compound, symmetry, theory, ΔHf [eV atom⁻¹]
Sn3C, P63mc, PET-MAD-S 1.6 (machine-learned potential), 0.58